First-principles data

rhombohedral CsGeCl3 in R3m, (11-20) facet, t_film = 7.7 Å by r2SCAN -> nearest-neighbor distance averaged over all atoms 2.574 Å, geometric slab thickness excluding atomic radii 6.796 Å, minimum nearest-neighbour distance 2.317 Å
Mg2SnZnO4 in I4mm, (1 1 0) facet, t_film = 4.3 Å by PBEsol -> nearest-neighbor distance averaged over all atoms 2.000 Å, geometric slab thickness excluding atomic radii 2.669 Å, minimum nearest-neighbour distance 1.927 Å
rocksalt InAs, (0 0 1) facet, t_film = 8.6 Å by PBE -> nearest-neighbor distance averaged over all atoms 2.831 Å, geometric slab thickness excluding atomic radii 5.821 Å, minimum nearest-neighbour distance 2.792 Å
PtPBr in P3m1, sheet, 3-layer by PBE+D3(BJ) -> nearest-neighbor distance averaged over all atoms 2.479 Å, z_max − z_min of the atomic positions 15.08 Å, mean interlayer d-spacing 6.017 Å
AgCuAl2 in P4mm, (110) surface, 4.0 Å film by PBEsol -> nearest-neighbor distance averaged over all atoms 2.597 Å, geometric slab thickness excluding atomic radii 2.141 Å, minimum nearest-neighbour distance 2.477 Å
vulcanite (CuTe) in Pmmn, sheet, 3 layers by PBE+D3(BJ) -> nearest-neighbor distance averaged over all atoms 2.591 Å, z_max − z_min of the atomic positions 17.51 Å, mean interlayer d-spacing 6.805 Å
RuCoSi2 in P4/mmm, (110) surface, 4.1 Å film by PBEsol -> nearest-neighbor distance averaged over all atoms 2.367 Å, geometric slab thickness excluding atomic radii 2.021 Å, minimum nearest-neighbour distance 2.331 Å
FeCoNi in I4mm, (1 0 0) facet, t_film = 3.7 Å by PBEsol -> nearest-neighbor distance averaged over all atoms 2.321 Å, geometric slab thickness excluding atomic radii 2.355 Å, minimum nearest-neighbour distance 2.199 Å
CuBiOTe in P4/nmm, (1 0 0) facet, t_film = 8.0 Å by PBEsol -> nearest-neighbor distance averaged over all atoms 2.325 Å, geometric slab thickness excluding atomic radii 6.150 Å, minimum nearest-neighbour distance 2.112 Å
α-GeSe in Pnma, sheet, 1 layer by rev-vdW-DF2 -> nearest-neighbor distance averaged over all atoms 2.542 Å, z_max − z_min of the atomic positions 2.590 Å, lattice parameter a 3.959 Å, unit cell dimension b 4.240 Å
W2MoSi6 in C2/m, (1 0 0) facet, t_film = 5.9 Å by PBE -> nearest-neighbor distance averaged over all atoms 2.437 Å, geometric slab thickness excluding atomic radii 5.452 Å, minimum nearest-neighbour distance 2.339 Å
FeSi-type RuSi in P213, (0 0 1) facet, t_film = 7.1 Å by PBE -> nearest-neighbor distance averaged over all atoms 2.428 Å, geometric slab thickness excluding atomic radii 5.490 Å, minimum nearest-neighbour distance 2.418 Å